Calculations on a C atom (in C4H8O; bonded to 3 H and C) of reacted butanal (inserted into a surface Si-O bond) on F-terminated amorphous SiO2 (4.1 F nm⁻²) (coverage = 0.69/nm2) with r2SCAN on r2SCAN+rVV10 geometries (remark: one small patch, and a learned potential made the glass; the surface is metastable, as it has a lower form; other products may be lower) yield a ground-state QTAIM charge of C of -0.03 e, a q_Bader(C) with the core hole (hole charge included) of -1.09 e and an adsorbate Bader electron gain in the core-hole state (overstates charge transfer) of 0.08.
With r2SCAN on r2SCAN+rVV10 geometries, we obtain for a C atom (in CH3S; bonded to 3 H and S) of reacted MeSH (split into CH3S (on Si) and H (on Si)) on bare NiSi(010), in the setting Pnma, whose b is the shortest axis (coverage 0.89 per nm²) (remark: the thin slab distorts; the surface is metastable, as it has a lower form; other products may be lower) a ground-state QTAIM charge of C of -0.13 e, a q_Bader(C) with the core hole (hole charge included) of -1.11 e and an adsorbate Bader electron gain in the core-hole state (overstates charge transfer) of 0.58.